Calculated properties

## aluminum nitride, germanium–nitrogen complex (Ge_Al–N_i), charge -1, spin 1/2, about Cs symmetry, nucleus: N with 3 Al at 1.87 to 1.89 Å and 1 Ge at 1.96 Å, 1.96 Å from the atom with the most spin, mean of 2 alike
HSE06 results
remark: this charge is never the stable one
¹⁴N isotropic hyperfine coupling constant: 51.2 MHz
¹⁴N anisotropic hyperfine constant b (A∥ = a + 2b): 5.99 MHz
e²Qq/h (¹⁴N): 1.37 MHz
quadrupole asymmetry parameter: 0.31
net spin within the atom's Voronoi cell: 0.127 electrons
site-projected net spin of s character (PAW sphere): 0.017 electrons

## BN (F-43m), Cr on B's site, charge -1, spin 2, about Cs symmetry, nucleus: N with 3 B at 1.50 to 1.51 Å and 1 Cr at 1.84 Å, 1.84 Å from the atom with the most spin
r²SCAN on HSE06 geometries results
remark: in a test radical the isotropic part was over 25% off the all-electron value
¹⁴N isotropic hyperfine coupling constant: -2.42 MHz
¹⁴N anisotropic hyperfine constant b (A∥ = a + 2b): -0.46 MHz